First-principles data

isolated system of one neutral iron atom and one neutral hafnium atom, lowest-energy electronic solution found, classical scattering integral over the repulsive part of the pair potential, Fe impact on Hf at rest, energy as E_lab
functional: scalar-relativistic r2SCAN
remark: not checked against measurements
cross-section for nuclear stopping at an energy of 131 eV: 180 eV Å²
cross-section for nuclear stopping at an energy of 394 eV: 362 eV Å²
cross-section for nuclear stopping at an energy of 1313 eV: 717 eV Å²
cross-section for nuclear stopping at an energy of 3939 eV: 1200 eV Å²

α-quartz silicon dioxide, pair made of an As substitutional on Si and a Ge substitutional on Si, charge 0, spin 1/2, about C1 symmetry, nucleus: O with 2 Si at 1.60 Å, 4.22 Å from the atom with the most spin
functional: PBEsol on HSE06 geometries
remark: this charge is never the stable one
isotropic ¹⁷O hyperfine constant A_iso: -7.14 MHz
¹⁷O anisotropic HFCC A_aniso (A∥ = A_iso + 2A_aniso): -2.48 MHz
¹⁷O quadrupolar coupling constant C_Q: -4.76 MHz
N↑ − N↓ in the atom's Voronoi cell: 0.015 electrons

surface-bound CH3C(CH2)N on silicon-terminated NiSi2(111)
functional: RPBE//rev-vdW-DF2
remark: the same calculation in rev-vdW-DF2 missed its lab check
E_form (ref. CH4(g), NH3(g), H2(g)): 3.79 eV

gas-phase reaction P(NHMe)3 → P(NHMe)2 + NHMe
functional: CCSD(T)//PBE0-D3(BJ)
remark: not checked against measurements
bond dissociation energy at 298 K (as an enthalpy): 322.1 kJ/mol

clean α-Al2O3(0001), ligand transfer O* + Hacac → O-H* + acac*, which hands acac to a top Al atom (originally bonded to 3 O), 1.37 nm² surface cell
functional: HSE06-D3(BJ)//r2SCAN+rVV10
remark: not checked against measurements
adsorption energy before reaction (negative if bound): -2.15 eV
reaction energy from the separated reactants to the product: -3.12 eV

amorphous mixed oxide of indium, gallium and zinc in the atomic proportions 10:1:1, In atom (bonded to 5 O at 2.03 to 2.20 Å), pristine, quenched model 4
functional: LAK on r2SCAN geometries
remark: such values missed their lab check, which had only other elements; a learned potential made the glass
¹¹⁵In nuclear quadrupole coupling constant (C_Q): -188 MHz

amorphous InGaZnO4 cooled from the melt at 270 K/ps, O atom (bonded to 2 In, 1 Ga and 1 Zn; 3.60 Å from the defect) at interstitial H (charge -1; as a hydroxyl; nearest metals Zn at 2.4 Å, Zn at 2.4 Å, In at 2.5 Å, Ga at 2.6 Å and In at 2.6 Å)
functional: LAK on r2SCAN geometries
remark: such values missed their lab check; a learned potential made the glass; metals trap two of the electrons, and in HSE06 such forms are almost never as stable as charge +1
C_Q (e²qQ/h) of ¹⁷O: -3.33 MHz

amorphous WO3 with 4.1 OH/nm² (model of the native oxide on W), reaction O-H* + Ru(EtCp)2 → O-Ru(EtCp)* + EtCpH (Ru(EtCp)2 = bis(ethylcyclopentadienyl)ruthenium) at a full inhibitor layer of acetic acid (bound by AcOH + OH* → C2H3O2* + H2O; 3.4 per nm²), 1.46 nm² supercell
functional: HSE06-D3(BJ)//r2SCAN+rVV10
remark: not checked against measurements; from a constrained structure, not a true saddle; its electronic state is in doubt; one patch of a glass that a learned potential made
apparent activation energy relative to the separated reactants: 2.57 eV
activation barrier relative to the adsorbed state: 3.50 eV
ΔE_TS, inhibited minus uninhibited surface, each at its best site: 2.70 eV